## SeTeZr, two-dimensional structure
DFT-PBE results
DOS within ~0.2 eV of E_F: 0.262 states/eV per atom

## Ni4SiGe3 (space group Pm), +1.5% uniaxial strain along [100]
DFT (LDA) results
DOS within ~0.2 eV of E_F: 0.294 states/eV per atom

## tetragonal GdPb₂Ru₂ (space group I4/mmm)
DFT-r2SCAN results
DOS within ~0.2 eV of E_F: 0.522 states/eV per atom
spin polarization P close to the Fermi level: 3.51 %
highest spin magnetic moment among all atomic sites: 6.842 μ_B

## rhombohedral Co₃PtRh (space group R3m)
LDA (VWN) results
DOS within ~0.2 eV of E_F: 1.332 states/eV per atom
spin polarization P close to the Fermi level: -27.55 %
highest spin magnetic moment among all atomic sites: 1.744 μ_B

## Ge2SbGaTe5 (space group P3m1), +1.5% biaxial strain in the (0001) plane
LDA+SOC results
remark: doubtful
DOS within ~0.2 eV of E_F: 0.286 states/eV per atom

## AuPdIn (space group F-43m)
DFT-PBE results
DOS within ~0.2 eV of E_F: 0.434 states/eV per atom
mean carrier speed at the Fermi energy: 9.651 10⁵ m/s

## monoclinic copper indium telluride (space group C2/m), +1% biaxial strain in the (100) plane
PBE+D4 results
DOS within ~0.2 eV of E_F: 0.638 states/eV per atom
mean carrier speed at the Fermi energy: 5.988 10⁵ m/s
strain energy: 1.260 meV per atom
average in-plane stress (tensile positive): 0.806 GPa

## cubic NbW (space group Pm3̄m)
rev-vdW-DF2 results
DOS within ~0.2 eV of E_F: 0.583 states/eV per atom
mean carrier speed at the Fermi energy: 8.241 10⁵ m/s